First-principles data

formula, symmetry, system, theory, remark, result
wurtzite AlN, P63mc, "Mo on Al's site, charge +1, spin 1, about C3v symmetry, nucleus: N with 4 Al at 1.87 to 1.90 Å, 4.27 Å from the atom with the most spin, mean of 6 alike", r2SCAN on HSE06 geometries, in a test radical the isotropic part was over 25% off the all-electron value, a_iso(¹⁴N) 0.43 MHz; nitrogen-14 anisotropic hyperfine parameter (A∥ − a)/2 0.10 MHz
BN, F-43m, "Ti on B's site, charge -1, spin 1, about Td symmetry, nucleus: N with 3 B at 1.49 Å and 1 Ti at 1.89 Å, 1.89 Å from the atom with the most spin, mean of 4 alike", HSE06, -, a_iso(¹⁴N) -3.06 MHz; nitrogen-14 anisotropic hyperfine parameter (A∥ − a)/2 -0.04 MHz; ¹⁴N nuclear quadrupole coupling constant -3.41 MHz; asymmetry parameter η 0.00; Voronoi spin population of the atom 0.041 electrons; net s-electron spin within the atom's projector augmented-wave sphere -0.002 electrons
gallium nitride (GaN), -, "defect pair of Mg at the Ga position and P at the N position, charge 0, spin 1/2, about C3v symmetry, nucleus: N with 4 Ga at 1.95 to 1.96 Å, 3.26 Å from the atom with the most spin, mean of 3 alike", r2SCAN on HSE06 geometries, in a test radical the isotropic part was over 25% off the all-electron value, a_iso(¹⁴N) 5.96 MHz; nitrogen-14 anisotropic hyperfine parameter (A∥ − a)/2 2.69 MHz